Q: What does DFT (r2SCAN) give for Ti₆In₂CN in Fm-3m, cubic?
A: The longitudinal speed of sound in a polycrystal is 6.404 km/s, the transverse speed of sound in a polycrystal is 3.292 km/s and the elastic Debye temperature is 445.6 K.

Q: What does MACE-MPA-0 (machine-learned potential) give for MgZr₃As in Pm-3m, cubic?
A: The longitudinal speed of sound in a polycrystal is 4.980 km/s, the transverse speed of sound in a polycrystal is 2.484 km/s and the elastic Debye temperature is 281.5 K.

Q: What does SevenNet-l3i5 (machine-learned potential) give for Lu₂Zr₂Se₇ in Fd-3m, cubic?
A: The longitudinal speed of sound in a polycrystal is 4.008 km/s, the transverse speed of sound in a polycrystal is 1.797 km/s and the elastic Debye temperature is 201.4 K.

Q: What does DFT (PBEsol) give for SrAg₂GaIn in Imm2, orthorhombic?
A: The longitudinal speed of sound in a polycrystal is 3.438 km/s, the transverse speed of sound in a polycrystal is 1.604 km/s and the elastic Debye temperature is 189.4 K.

Q: What does DFT (PBEsol) give for ordered In₀.₆Al₀.₄As in Imm2, orthorhombic?
A: The longitudinal speed of sound in a polycrystal is 4.568 km/s, the transverse speed of sound in a polycrystal is 2.510 km/s and the elastic Debye temperature is 281.7 K.

Q: What does DFT (PBEsol) give for In₂GaAlSbAs₃ in P1, triclinic?
A: The longitudinal speed of sound in a polycrystal is 4.356 km/s, the transverse speed of sound in a polycrystal is 2.422 km/s and the elastic Debye temperature is 268.5 K.

Q: What does DFT (PBEsol) give for Ag₂TiCrS₄ in P2/m, monoclinic?
A: The longitudinal speed of sound in a polycrystal is 4.609 km/s, the transverse speed of sound in a polycrystal is 2.250 km/s and the elastic Debye temperature is 287.8 K.

As measured, CaF2 (Fm-3m) has a longitudinal speed of sound of 6.68 km/s (fluorite, isotropic polycrystalline average), a transverse speed of sound of 3.664 km/s (fluorite, 298 K, Hill average of single-crystal constants, pulse ultrasonic) and a Debye temperature of 474 K (from Debye-type fit to thermal expansion).
Q: What does DFT (PBEsol) give for CaF2 in Fm-3m?
A: The longitudinal speed of sound in a polycrystal is 6.654 km/s, the transverse speed of sound in a polycrystal is 3.602 km/s and the elastic Debye temperature is 504.9 K.